Computed values

Within RPBE//rev-vdW-DF2, the CH₃O adlayer on the Si-terminated ZrSi₂(021) surface (c < a < b) (simulation cell of 0.92 nm² in the surface plane) (remark: not checked against measurements; the surface itself rearranges; lies above a mixture of thinner and denser layers in rev-vdW-DF2) is found to have a mean energy of formation per adspecies at a surface density of 4.4 nm⁻², relative to CH₄(g), H₂O(g) and H₂(g) of 0.56 eV.
Within ωB97X-D3(BJ), gaseous Bi(SH) (name: (sulfanyl)bismuth) is found to have a harmonic vibrational wavenumber (mode 1 of 3, in increasing order) of 346 cm-1, a harmonic vibrational wavenumber (mode 2 of 3, in increasing order) of 650 cm-1 and a harmonic vibrational wavenumber (mode 3 of 3, in increasing order) of 2747 cm-1.
Within optB86b-vdW on r2SCAN geometries, Cu diffusing interstitially in trigonal W₂C (P3̄1m) (remark: not checked against measurements) is found to have a barrier to migration parallel to the (001) plane of 1.86 eV, an upper bound on the barrier to 3D long-range migration, E_m of 3.10 eV and a transition-state solution energy of Cu, highest saddle, vs. elemental bulk Cu of 5.04 eV.
the elementary step Nb(CO)* → Nb* + CO* on the Si-terminated NbSi₂(101̄2) slab was studied in rev-vdW-DF2, where its Nb-C separation at the saddle point for the dissociating bond equals 2.93 Å, its magnitude of the TS imaginary frequency with the slab atoms held fixed equals 50 cm-1, its q_ads(TS), net Bader charge equals 0.21 e and its E_ZPE(TS) − E_ZPE(IS) equals 0.00 eV.
A Ga atom (bonded to 4 O; 3.39 Å from the defect) at interstitial H (charge -1; as H on metal; nearest metals Ga at 1.7 Å, Zn at 1.7 Å, Ga at 2.5 Å, Zn at 2.7 Å and Ga at 3.0 Å) in amorphous InGaZnO_x (In/Ga/Zn molar ratio 1/2/1) was studied in HSE06 on r2SCAN geometries (remark: such values missed their lab check; a learned potential made the glass; usually not the lowest form at this charge; includes a lasting rearrangement of the glass), where its nuclear quadrupole coupling constant C_Q of ⁷¹Ga equals -12.4 MHz.
Within HSE06 on r2SCAN geometries, an O atom (bonded to 2 Ga and 2 Zn; 3.81 Å from the defect) at an O vacancy (charge 0; the missing O was bonded to 2 In, 1 Ga and 1 Zn; nearest metals In at 1.8 Å, In at 1.9 Å, Ga at 2.2 Å, Zn at 2.5 Å and Ga at 3.6 Å) in amorphous InGaZnO_x (In/Ga/Zn molar ratio 1/3/2) (remark: such values missed their lab check; a learned potential made the glass) is found to have a C_Q(¹⁷O) of -2.96 MHz.
An O atom (bonded to 1 In, 1 Ga and 1 Zn; to 1 In, 1 Ga and 2 Zn without the defect; 2.65 Å from the defect) at interstitial H (charge -1; as H on metal; nearest metals Zn at 1.6 Å, Ga at 2.4 Å, Ga at 2.6 Å, Zn at 3.3 Å and Zn at 3.4 Å) in amorphous InGaZnO4 (cooled at 270 K/ps) was studied in DFT (r2SCAN) (remark: not checked against measurements; a learned potential made the glass; usually not the lowest form at this charge; includes a lasting rearrangement of the glass; without the cell's charged background, about 0.2 eV higher per unit of positive charge; with the core hole its sign may differ), where its initial-state O 1s core-level shift (CLS) from the mean O binding energy in the defect-free film equals -0.32 eV and its initial-state ΔBE(O 1s) vs. the same atom without the defect equals -0.31 eV.
an isolated pair of neutral Cr and Ge atoms (lowest electronic state found, spin-unrestricted) was studied in scalar-relativistic Hartree-Fock (remark: unlike r2SCAN's), where its net number of unpaired spins at a separation of 1 Å equals 2, its net number of unpaired spins at a separation of 1.1 Å equals 4, its net number of unpaired spins at a separation of 2 Å equals 8 and its net number of unpaired spins at a separation of 2.2 Å equals 8.
P at the Σ3 [11̄0] symmetric tilt grain boundary with (111) boundary plane in bcc W (boundary loaded with 1.44 solute atoms per nm²) was studied in RPBE (remark: the same calculation in r2SCAN missed its lab check), where its impurity segregation energy at its preferred segregation site, relative to its preferred site in bulk tungsten (negative if bound) equals -2.51 eV.
Within harmonic transition-state theory on r2SCAN+rVV10//rev-vdW-DF2, the reaction CO2* → CO* + O* on Ru(10-15) (remark: the same calculation in rev-vdW-DF2 missed its lab check on barriers) is found to have a lg(k_fwd/s⁻¹) at 200 °C of 6.8, a lg(k_fwd/s⁻¹) at 300 °C of 7.9, a lg(k_fwd/s⁻¹) at 400 °C of 8.7, a lg(k_rev/s⁻¹) at 300 °C, site-normalised, unit coverages of -1.2 and a reactive sticking coefficient at 300 °C (log10) of 0.0.
The reaction O-Si(SiCl3)Cl2* + H2O → O-Si(SiCl3)Cl(OH)* + HCl (co-reactant's ligand exchange; following O-H* + Si2Cl6 → O-Si(SiCl3)Cl2* + HCl; the grafted Si is bonded to one O of the surface; SiCl3 = trichlorosilyl) on SiO₂(101) surface (α-cristobalite) bearing 4.9 OH/nm² as single silanols (1.63 nm² slab cell) was studied in rev-vdW-DF2//r2SCAN+rVV10 (remark: not checked against measurements), where its energy of adsorption before reaction, with negative values for bound states equals -0.58 eV, its net reaction energy including product desorption, from separated reactants to separated products equals -0.28 eV, its reaction energy ΔE, separated reactants → adsorbed products (before desorption) equals -0.67 eV and its desorption energy of the gas-phase product equals 0.38 eV.
N at the bcc Mo Σ11 (113)[11̄0] symmetric tilt boundary (one segregated atom for every 0.99 nm² of boundary) was studied in DFT (r2SCAN) (remark: only its sign was checked against measurements), where its Rice-Wang change in work of separation per solute atom, solute at its most stable site on either fracture surface (negative if embrittling) equals -0.24 eV and its ΔW_sep per unit area with the solute on its preferred fracture surface, at the most stable site equals -0.04 J/m^2.